Simulation summary

With r2SCAN, we obtain for tetragonal Ir1 Ni2 Sb1 [P4/mmm] a real part of the relative permittivity at 633 nm of 1.6 and an imaginary dielectric function ε2(633 nm) of 34.
With r2SCAN, we obtain for orthorhombic Au1 Cu5 Zn6 [Cmmm] a worst-axis ρ0λ of 9.24 ×10⁻¹⁶ Ω m².
With r2SCAN, we obtain for Hf2SnB [P63/mmc] a shear modulus G of 87.5 GPa, a modulus of elasticity in tension of 212 GPa, a Poisson ratio of 0.21, a crystal density of 10.8 g cm⁻³, a B of 122 GPa and a universal anisotropy index (5G_V/GR + KV/KR − 6) of 0.01.
Calculations on cubic Au4 Ba1 Sn12 [Im-3] with r2SCAN yield a volume-normalised absorption cross-section of a small spherical particle in water over 400–700 nm of 11 μm²/μm³ and a volume-normalised absorption cross-section of a small spherical particle in water over 700–1350 nm of 2.8 μm²/μm³.
Calculations on orthorhombic Fe5 Rh3 [Cmmm] with r2SCAN yield a real part of the relative permittivity at 633 nm of 3.2 and an imaginary dielectric function ε2(633 nm) of 24.
Calculations on tetragonal Ag3 As4 Mg1 Sr2 [P-4m2] with r2SCAN yield a nearest-neighbour bond length d(Ag–As) of 2.57 Å, a nearest-neighbour bond length d(Mg–As) of 2.73 Å and a nearest-neighbour bond length d(Sr–Ag) of 3.39 Å.
Calculations on cubic F6 Gd1 Li1 Rb2 [Fm-3m] with r2SCAN yield a Nv at room temperature of 2.4e+21 cm⁻³, a spacing between the uppermost valence band and the next one of like spin of 0.00 eV and an absolute energy difference between the majority- and minority-spin VBMs of 0.72 eV.
Calculations on rhombohedral Li1 Np3 Te8 Tl4 [R-3m] with r²SCAN+rVV10 yield an ωp of 1.47 eV, a r.m.s. Fermi speed of 2.41 ×10⁵ m/s, a ρλ of 60.7 ×10⁻¹⁶ Ω m², a smallest intraband plasma frequency of 1.33 eV, a largest intraband plasma frequency of 1.53 eV and a resistivity scaling figure of merit ρλ for the best axis of 54.4 ×10⁻¹⁶ Ω m².